First-principles data

crystal  space group  system  method  remark  result
RbAu2PSe4  I222  As substituting for P, 1 in 4  DFT-HSE06  -  theoretical widest gap near the Fermi level 1.774 eV; theoretical gap between filled and empty levels 1.774 eV
tetragonal LiYS₂(001) slab  #141  slab thickness = 11.0 Å  DFT-HSE06  -  surface energy 0.48 J/m2
orthorhombic MgPdAg₆  #69  -  DFT-PBEsol  -  volume 16.4 Å³/atom
trigonal Ti₂W₇  #164  vanadium on the W site (next to 4 Ti and 10 W), 1 in every 28 substituted  HISS  -  density of states within about 0.4 eV of the Fermi level 0.587 states/eV per atom
monoclinic Ga₄AlP₄Sb  #8  -  HISS+SOC  -  theoretical smallest direct gap 1.747 eV
GdCuOSe  P4/nmm  (100) surface, 5.8 Å film  SevenNet-0 (machine-learned potential)  -  surface energy 0.82 J/m2
orthorhombic CsRbTlBi(010) slab  #44  slab thickness = 9.4 Å  DFT-HSE06  -  theoretical band gap 0.20 eV
orthorhombic Ir₃Rh₃Pt₂Al₈  #42  -  DFT-r2SCAN  -  formation energy -1.06 eV/atom
monoclinic Ti₂V₄MoWSi₄  #8  -  DFT-r2SCAN  -  mean distance from W to its 14 nearest neighbours 2.823 Å; mean distance from Mo to its 14 nearest neighbours 2.823 Å
cubic YbPt₃  #221  Ir_Pt, 1 in every 24 substituted  MS1  doubtful: it includes the strain energy of another functional's geometry  substitution energy 1.08 eV
rock-salt indium phosphide  -  Ge_P, 1 in every 16 substituted  DFT-r2SCAN  -  density of states within about 0.4 eV of the Fermi level 0.441 states/eV per atom
trigonal Ga₃BN₃P  #156  neutral Hᵢ, 32-atom simulation cell  DFT-HSE06  -  theoretical widest gap near the Fermi level 0.624 eV; theoretical gap between filled and empty levels 0.000 eV
CsHgFCl2  P21/m  O substituting for F, 1 in 6  DFT-r2SCAN  -  net spin moment of the cell 1 μB
hexagonal TaSn₂(0001) slab  #180  slab thickness = 9.8 Å  DFT-r2SCAN  -  theoretical band gap 0.00 eV
La6BiSe5  C2/m  (010) surface, 19.5 Å film  DFT-r2SCAN  -  density of states within about 0.2 eV of the Fermi level 0.538 states/eV per atom
rhombohedral Zr₃Te₂Se  #155  -  PET-OMAD-S (machine-learned potential)  -  bulk modulus 105 GPa